{"compound": "the Σ5 (310)[001] symmetric tilt grain boundary in fcc Cu", "method": "r2SCAN", "nearest-neighbor Cu-Cu distance (shortest) [Å]": 2.29}